Q: What does r2SCAN molecular dynamics give for one impact of a neutral 25 eV Ar atom on α-quartz SiO2(0001) with 9.7 geminal silanols per nm², after 6.3 exchanges per nm² of OH for F (incident along the normal, on a line that passes 0.42 Å from F at the top and 1.70 Å from H 0.1 Å below the top, slab at 0 K) (remark: the total energy wasn't well conserved; one trajectory, not a mean)?
A: The E<sub>kin</sub> of the remaining atoms at the final time step (352 fs) is 4.83 eV, the final ΔE<sub>pot</sub> (t = 352 fs) is 9.17 eV and the E<sub>diss</sub> (damping into the surrounding solid, end of the 352 fs run) is 11.14 eV.